Computed values

At the HSE06 hybrid DFT level, BaScSiF (P4/nmm) shows an elastic constant C33 of 50.96 GPa, an elastic constant C44 of 20.90 GPa, a VRH Poisson's ratio of 0.263, a longitudinal wave velocity of the polycrystalline aggregate of 4.485 km/s, a v_t (polycrystal) of 2.542 km/s and a Debye temperature from elastic constants of 287.1 K.